Task: estimate the DFT-LDA result for BaPb2S3 [Immm].
Answer: calculated smallest direct gap 1.575 eV

Task: estimate the PET-OMAD-S (machine-learned potential) result for ZnBr3 [C2].
Answer: bulk modulus 5 GPa

Q: What does DFT (PBEsol) give for ordered In0.25Ga0.75Sb [I-42m]?
A: The V/N is 30 Å3/atom.

Q: What does GFN1-xTB (tight binding) give for In2Al2P3As [R3m] ((0001) biaxial strain, ε = +3%)?
A: The lowest optical phonon frequency at Γ (imaginary shown as negative) is 25.34 cm^-1.